First-principles data

Within DFT (LDA), Zn4SnGeSi2N8 [P1] (remark: doubtful: it includes the strain energy of another functional's geometry) is found to have an excess enthalpy over a mechanical mixture of Pc Zn2GeSiN4 and Pc Zn2SnSiN4 of 0.854 meV/atom.